According to PBEsol+DMFT at 600 K with a fixed double counting, paramagnetic, HfFe6Ga6 (C2/m) (double counting: fixed, kelvin: 600) has a DMFT gap in the paramagnetic phase of 0.0 eV, a largest long-lived local moment along one axis in paramagnetic DMFT of 1.5 Bohr magnetons and a maximum instantaneous local moment along a single axis (DMFT) of 2.22 Bohr magnetons.
According to PBEsol+DMFT at 600 K, paramagnetic, Li2YRh3O8 (R-3m) (double counting: following, kelvin: 600) has a DMFT gap in the paramagnetic phase of 0.0 eV, a m*/m_band (DMFT) of 1.4, a Sommerfeld constant per formula unit calculated within DMFT of 22.9 mJ/(mol K²), a largest long-lived local moment along one axis in paramagnetic DMFT of 0.3 Bohr magnetons and a maximum instantaneous local moment along a single axis (DMFT) of 1.27 Bohr magnetons.